At the DFT-LDA level, a bilayer van der Waals heterostructure of ZrSe2 on GaSe in the antiparallel AbbA CbA configuration (sites lettered from the bottom, anions in capitals, strained to a common lattice) (remark: not checked against measurements) shows an Ev vs. top-surface vacuum level of -5.703 eV and an E_CBM − E_vac (top side) of -5.472 eV.
At the r²SCAN+rVV10 level, the reaction Si-O + NH3 → Si-NH2 + H-O of one molecule with one Si-O bond in a-SiOCN (11 at.% H, Si40O40N18C10H14 supercell) (at one 1.64 Å bond picked as typical, with the attacked Si bonded to 4 O, and the leaving O to 2 Si at an angle of 114° to the bond) (remark: the glass is a bond-switching model; the search may have missed a lower form) shows a ΔE_ZPE at the TS (vs. free gas + empty glass) of 0.00 eV.
At the DFT-LDA level, the 8-formula-unit SrHfO3 perovskite supercell with 1 Mg substituted for Sr (stress-free, space group Pm, pseudocubic axes a ≤ b ≤ c) (remark: the same calculation in PBEsol on the r2SCAN+rVV10 structure missed its lab check) shows an ε∞ along a of 4.45, an ε∞ (E ∥ b) of 4.39 and a c-axis electronic dielectric constant of 4.39.
At the harmonic transition-state theory on r²SCAN+rVV10//rev-vdW-DF2 level, the CH3NC(CH3)NCH2 + O → CH3NC(CH3)NCH + OH reaction with all species adsorbed on Co(0001) (remark: the same calculation in rev-vdW-DF2 missed its lab check on barriers) shows a log10 of the forward rate coefficient in s⁻¹ per surface site at 200 °C, for unit coverages of the reactants of 6.7, a log10 of the forward rate coefficient in s⁻¹ per surface site at 300 °C, for unit coverages of the reactants of 7.8, a log10 of the forward rate coefficient in s⁻¹ per surface site at 400 °C, for unit coverages of the reactants of 8.6 and a 300 °C reverse rate constant per site at unit coverages, log10(k/s⁻¹) of 6.2.
According to optB88-vdW//rev-vdW-DF2, the reaction cyclo[C(CH2CH3)CH2CH2CHCH]* → EtCpH* + H* on Co/Si-terminated CoSi2(110) (EtCpH: 1-ethylcyclopentadiene) (remark: not checked against measurements) has a ΔEr (each adsorbed species calculated separately) of -0.03 eV.
According to transition-state theory on rev-vdW-DF2//r²SCAN+rVV10, isopropanol adsorbed on amorphous Si3N4 with 4.3 NH2 and 4.3 NH per nm² (1.16 nm² cell, gas at 10 Pa) (remark: not checked against measurements; one patch of a glass that a learned potential made; the slab has a lower form) has a log₁₀ of the equilibrium fractional surface coverage of the undissociated molecule at 250 °C, reactions excluded of -5.3.
According to RPBE, Ti(0001)-supported Ir5 cluster (lowest form found, unreacted with the surface) (remark: the same calculation in r2SCAN+rVV10 missed its lab check; a larger cell may hold a lower, longer shape; the slab's magnetism may be an artefact) has an energy gain per atom on clustering of isolated adatoms (positive if clustering is favourable) of -0.11 eV, an E_(N−1) + E1 − EN (adsorbed clusters and isolated adatom) of -0.11 eV, a formation energy per atom with respect to bulk metal of -1.03 eV and a cluster binding energy per atom with respect to atoms in vacuum (> 0 if bound) of 7.56 eV.
According to ωB97M-V/C-PCM//B3LYP-D4 with no outer waters and a literature proton hydration energy, the aqueous half-reaction [SnCl3(OH)(H2O)2] + 2 e⁻ ⇌ [SnCl3(OH)]²⁻ + 2 H2O (remark: the same calculation in ωB97M-V/SMD missed its lab check) has an E° vs SHE of 0.24 V.
According to ωB97M-V/SMD//B3LYP-D4 with 12 explicit outer waters plus a DLPNO-CCSD(T) correction found without them, [Cu(H2O)4]⁺(aq) + C3H2O4²⁻(aq) ⇌ [Cu(C3H2O4)(H2O)2]⁻(aq) + 2 H2O (ligand, in any protonation state: malonate) (remark: the same calculation in ωB97M-V/SMD missed its lab check; the method's mean absolute error on like measurements is 2.3 log units) has a log10 of the stability constant at 25 °C of 6.0.
At the DFT-LDA level, Ce-doped polar orthorhombic ZrO2 (Pca2₁) with Ce on 6.25% of cation sites ((111) film at 0% biaxial strain, one quasi-random Zr30Ce2O64 cell, single domain, axis 1 the long one and 3 along the polarization as counted from fluorite) (remark: not checked against measurements) shows a stiffness tensor element c44 of 83 GPa, a stiffness tensor element c55 of 87 GPa and a stiffness tensor element c66 of 123 GPa.
According to r²SCAN+rVV10, the removal of one surface atom as WF5(g) on initially bare W(110), after adsorbing 21.2 F per nm² (0.85 nm² cell) (remark: not checked against measurements; a rebuilt layer, which a real surface needn't reach; an upper bound) has a lowest-energy removal cost among the sites examined, any ligands taken off the surface of 1.85 eV.
According to DFT (r2SCAN), an O atom (bonded to 3 In; 2.89 Å from the defect) at interstitial H (charge +1; as a hydroxyl; nearest metals Ga at 2.4 Å, In at 2.5 Å, Zn at 2.8 Å, Ga at 2.9 Å and In at 3.4 Å) in amorphous mixed oxide of indium, gallium and zinc in the atomic proportions 2:2:1 (remark: such values missed their lab check; a learned potential made the glass) has a C_Q (e²qQ/h) of ¹⁷O of 4.37 MHz and a quadrupole asymmetry parameter η of 0.37.
According to DFT (r2SCAN), interstitial H in amorphous In-Zn-O with an In/Zn atomic ratio of 2/1 (charge -1, with H bonded to In at 1.82 Å, In at 2.10 Å, and 2.42 Å from the nearest O) (remark: a learned potential made the glass; this method's wavenumbers just missed their lab check) has a highest hydrogen mode frequency, harmonic of 1505 cm-1 and a Bader charge on H of -0.44 e.
According to DFT (r2SCAN), Zr-site Ag in amorphous Cu50Zr50 (mean over sites) (remark: not checked against measurements; a learned potential made the glass; only 1 site gave a value; sites were chosen for an easy hop of the host's atom) has an attractive interaction energy with a neighbouring Zr vacancy (negative if repulsive) of -0.05 eV and a jump barrier into an adjacent zirconium vacancy of 0.61 eV.
At the detailed balance with unit sticking on rev-vdW-DF2 level, AlH(CH3)2 on Al/Co-terminated CoAl(110) (remark: this method missed its lab check on binding energies; some starts fell apart, so it may be short-lived) shows a base-10 logarithm of the desorption rate constant in s⁻¹ at 200 °C of -9.7, a base-10 logarithm of the desorption rate constant in s⁻¹ at 300 °C of -5.1 and a base-10 logarithm of the desorption rate constant in s⁻¹ at 400 °C of -1.9.
At the DFT (r2SCAN) level, a freestanding 0.73 nm (111) film of molybdenum [Im-3m, #229] (8 atomic layers, with 5.8 H atoms/nm² adsorbed in an ordered layer on the top face) (remark: this method missed its lab check on elements' work functions) shows an average work function of the top and bottom surfaces of 4.06 eV.